Computed values

tetragonal Zn$_2$CuMgSe$_4$ in #121, +2% uniaxial strain along [100] by AM05 (remark: doubtful: the average over energy may be far from the value at the Fermi level itself, and can even change the other way) => average DOS within approximately ±0.2 eV of the Fermi level 0.640 states/eV per atom
hexagonal CdCuCe in #189 by HSE12s => average DOS within approximately ±0.2 eV of the Fermi level 0.681 states/eV per atom, electron spin polarization in an energy window around E$_F$ 16.86 %, maximum site-projected spin moment 1.063 μ_B
cubic RuTiSrBaO$_6$ in #216, +1.5% uniaxial strain along [111] by MS-PBEl => average DOS within approximately ±0.2 eV of the Fermi level 0.222 states/eV per atom, electron spin polarization in an energy window around E$_F$ -99.86 %, maximum site-projected spin moment 1.388 μ_B
Co3CuIn2 in P3m1, at 4.5 GPa by GGA-PBEsol => average DOS within approximately ±0.2 eV of the Fermi level 1.082 states/eV per atom, electron spin polarization in an energy window around E$_F$ -64.38 %, maximum site-projected spin moment 1.614 μ_B
monoclinic VZrHfN$_2$ in #8 by AM05 => average DOS within approximately ±0.2 eV of the Fermi level 0.417 states/eV per atom
MnP-type palladium monogermanide in #62 by optPBE-vdW => average DOS within approximately ±0.2 eV of the Fermi level 0.272 states/eV per atom
monoclinic TlGeTe$_3$ in #11 by GGA-PBEsol (remark: doubtful: the cell's symmetry or starting geometry may have kept it from a lower structure) => average DOS within approximately ±0.2 eV of the Fermi level 0.438 states/eV per atom
trigonal AlPtLaO$_6$ in #149 by GGA-PBEsol => average DOS within approximately ±0.2 eV of the Fermi level 0.881 states/eV per atom
Ta5Nb3 in P4/mmm, +1.5% biaxial strain in the (001) plane by WC => average DOS within approximately ±0.2 eV of the Fermi level 1.511 states/eV per atom
monoclinic ordered PtSi$_{0.25}$Ge$_{0.75}$ in #6, +2% biaxial strain in the (100) plane, other dimensions held by GGA-PBEsol => average DOS within approximately ±0.2 eV of the Fermi level 0.274 states/eV per atom, strain energy per atom 13.48 meV per atom, mean in-plane stress (negative in compression) 6.562 GPa
tetragonal Ga$_2$PtFe in #123, on the lattice of FeNiGa2 by GGA-PBEsol => average DOS within approximately ±0.2 eV of the Fermi level 0.387 states/eV per atom, average electron speed at the Fermi level 3.539 10⁵ m/s, maximum site-projected spin moment 0.000 μ_B
CoCu7 in P-6m2 by OFR2 => average DOS within approximately ±0.2 eV of the Fermi level 0.502 states/eV per atom, electron spin polarization in an energy window around E$_F$ -35.66 %, maximum site-projected spin moment 1.445 μ_B
orthorhombic PdCo$_3$ in #44 by r²SCAN => average DOS within approximately ±0.2 eV of the Fermi level 0.802 states/eV per atom, average electron speed at the Fermi level 3.672 10⁵ m/s, electron spin polarization in an energy window around E$_F$ -69.81 %, maximum site-projected spin moment 1.942 μ_B
Mo4CrMn3 in P4/mmm, on the lattice of V4CrMn3 by GGA-PBEsol => average DOS within approximately ±0.2 eV of the Fermi level 1.097 states/eV per atom
In2Cu in P-3m1 by r²SCAN+D3(BJ) => average DOS within approximately ±0.2 eV of the Fermi level 0.358 states/eV per atom
tetragonal MnNb$_8$ in #139 by DFT-LDA => average DOS within approximately ±0.2 eV of the Fermi level 1.193 states/eV per atom
tetragonal Ga$_5$Co$_4$Rh in #123, +1% uniaxial strain along [001] by r²SCAN => average DOS within approximately ±0.2 eV of the Fermi level 0.414 states/eV per atom, electron spin polarization in an energy window around E$_F$ 31.57 %, maximum site-projected spin moment 0.647 μ_B
SrBi2Se6 in P-31m by mTASK => average DOS within approximately ±0.2 eV of the Fermi level 0.438 states/eV per atom
monoclinic Sn$_2$Cd$_3$Se$_2$Te$_3$ in #12, +1.5% biaxial strain in the (001) plane, other dimensions held by WC => average DOS within approximately ±0.2 eV of the Fermi level 0.103 states/eV per atom
cubic Mo (molybdenum) in #227 by GGA-PBEsol => average DOS within approximately ±0.2 eV of the Fermi level 1.399 states/eV per atom
TaReGe in P-62m, on the lattice of TaCrGe by DFT-LDA => average DOS within approximately ±0.2 eV of the Fermi level 0.732 states/eV per atom
tetragonal GaNi$_6$Mn in #123, -2.4% uniaxial strain along [001] by GGA-PBEsol => average DOS within approximately ±0.2 eV of the Fermi level 0.956 states/eV per atom, electron spin polarization in an energy window around E$_F$ -14.61 %, maximum site-projected spin moment 3.016 μ_B, E$_{MAE}$ (easy axis > 0) -0.015 meV per atom, E$_{MCA}$/V (easy axis positive) -0.216 MJ/m³, atomic orbital magnetic moment (most magnetic element) 0.013 μ_B
tetragonal Cr$_5$TiGe$_2$ in #115, at 12 GPa by r²SCAN => average DOS within approximately ±0.2 eV of the Fermi level 0.615 states/eV per atom
tetragonal Sn$_3$Al$_5$ in #123 by TM => average DOS within approximately ±0.2 eV of the Fermi level 0.436 states/eV per atom
tetragonal Bi$_2$NiGd in #129 by PBEsol+SOC => average DOS within approximately ±0.2 eV of the Fermi level 0.758 states/eV per atom, maximum site-projected spin moment 6.711 μ_B, maximum absolute m$_{orb}$ over all atomic sites 0.093 μ_B
L12 Rh$_3$Ta in #221 by sX-LDA => average DOS within approximately ±0.2 eV of the Fermi level 0.372 states/eV per atom, average electron speed at the Fermi level 7.466 10⁵ m/s
tetragonal PtFe$_4$ in #87 by WC => average DOS within approximately ±0.2 eV of the Fermi level 0.784 states/eV per atom, electron spin polarization in an energy window around E$_F$ -26.47 %, maximum site-projected spin moment 2.595 μ_B
hexagonal Ni$_3$Ge in #194 by vdW-DF-cx => average DOS within approximately ±0.2 eV of the Fermi level 0.645 states/eV per atom
tetragonal Sn$_2$RhNiLa in #129 by TM => average DOS within approximately ±0.2 eV of the Fermi level 0.513 states/eV per atom
Zn4Cu3 in I4/mmm, +3% uniaxial strain along [110] by DFT-LDA => average DOS within approximately ±0.2 eV of the Fermi level 0.229 states/eV per atom
tetragonal Ni$_7$VGe$_2$ in #139 by r²SCAN => average DOS within approximately ±0.2 eV of the Fermi level 0.433 states/eV per atom
tetragonal Cu$_4$Ni$_3$Fe in #139, at 15 GPa by r²SCAN => average DOS within approximately ±0.2 eV of the Fermi level 0.778 states/eV per atom, electron spin polarization in an energy window around E$_F$ -43.99 %, maximum site-projected spin moment 3.016 μ_B